{"formula": "In3GeTe4", "sg": "R-3m", "case": "spin-orbit: if heavy", "xc": "Eliashberg theory (on r2SCAN's linear response, with PBEsol's spin-orbit correction)", "T_c (isotropic Migdal–Eliashberg) [K]": 6.9, "T_c (anisotropic Eliashberg, r2SCAN, any SOC correction included) [K]": 7.0, "electron-phonon coupling constant λ": 1.21, "logarithmic moment ω_log of the Eliashberg spectral function at the r2SCAN level, after any spin-orbit correction [meV]": 7.3, "electronic heat capacity coefficient calculated with r2SCAN, after any correction for spin-orbit interaction [mJ/(mol K²)]": 20.56, "London magnetic penetration depth of the defect-free crystal (r2SCAN plus any SOC correction) [nm]": 70}
{"formula": "Li3Pb2Lu3Te8", "sg": "R-3m", "xc": "r2SCAN+rVV10, with independent particles", "extinction coefficient k of the film at 248 nm": 2.03, "thin-film refractive index (n) at λ = 248 nm": 1.80}
{"formula": "chalcopyrite CuBS2", "case": "wavelength: 355, thickness: 2000, diameter: 80, bias: 5, gap: HSE06, bands: semilocal, shift: 0.39", "xc": "a photodiode's simulation (drift-diffusion from r2SCAN and HSE06, with an input set by hand)", "remark": "with an input set by hand", "bandwidth (BW) as a photodiode [GHz]": 10.17, "quantum efficiency at a wavelength of 355 nm [%]": 6, "η × f_3dB [GHz]": 0.57, "saturation current density J_sat [A/cm²]": 1176.8}
{"formula": "LaNdZr2O7", "sg": "Imma", "xc": "HSE06", "remark": "4f levels left out", "computed minimum direct band gap [eV]": 5.38}